Calculated properties

With TASK, we obtain for Np₄SO₃ in Pm3̄m, #221 a largest spin moment on one atom of 4.354 μB.